## tetragonal Pd2OCl2 (I4_1/amd)
r2SCAN results
distance to the next valence band: 0.00 eV

## monoclinic BaCO3 (P2_1/m)
r2SCAN results
distance to the next valence band: 0.25 eV